Computed values

We ran PBEsol on monoclinic BAlN₂ (#5) (remark: without LO-TO splitting) and found that its top zone-centre optical mode is 1301 cm-1.

We ran MACE-MPA-0+D3(BJ) (machine-learned potential) on cubic TiGeO₄ (#216) (under 6 GPa) (remark: without LO-TO splitting) and found that its top zone-centre optical mode is 1040 cm-1.

We ran PBE+D3(BJ)+U on tetragonal Cd₂RbAsS (#119) (remark: without LO-TO splitting) and found that its top zone-centre optical mode is 302 cm-1.

When tetragonal CuBiSeO (#129) (under 7.5 GPa) is calculated with r²SCAN (remark: without LO-TO splitting), the top zone-centre optical mode is 455 cm-1.